DFT results

BaBi2O4 (C2/m) / MS0 (remark: doubtful: it includes the strain energy of another functional's geometry) / ΔEf -1.7 eV atom⁻¹
RhNi3 (P63/mmc, no. 194), (0001)-oriented surface, 4.1 Å film / DFT-r2SCAN / specific surface energy 2.0 J/m^2
MgPb2SSe2 (Imm2, no. 44), (100)-oriented surface, 10.2 Å film / vdW-DF3-opt2 / E_vac − E_VBM 4.4 eV
Pd3AuIn (Cmcm, no. 63), (100)-oriented surface, 6.9 Å film / DFT-HSE06 / D(E) averaged from about 0.2 eV below to about 0.2 eV above EF 0.306 states/eV per atom